DFT results

Crystal  Symmetry  Functional  Remark  Formation energy referenced to the Imm2 phases of In$_{4}$GaSb$_{5}$ and In$_{4}$GaAs$_{5}$ [meV atom⁻¹]
GaIn$_{4}$Sb$_{2}$As$_{3}$  Cm, monoclinic  GGA-PBE  doubtful: it includes the strain energy of another functional's geometry  9.708